Calculated properties

crystal  case  functional  remark  adsorption energy before reaction (negative if bound) [eV]  reaction energy from the separated reactants to the product [eV]
Si(100)-(2×1):Cl with one Cl on each dimer atom  etch step Cl2(g) → Cl (held as an anion, near the surface but with no covalent bond to it) + Cl (on the site's own Si and its neighbour Si), with the surface's Si-Si (the named bond) parted (the first reaction of Cl2 near the Si-Si dimer bond of (*Ge)(*Si)(*SiCl)SiCl; Ge in place of one of the site's Si neighbours), cell area 1.18 nm²  RPBE//r²SCAN+rVV10  not checked against measurements  0.11  0.82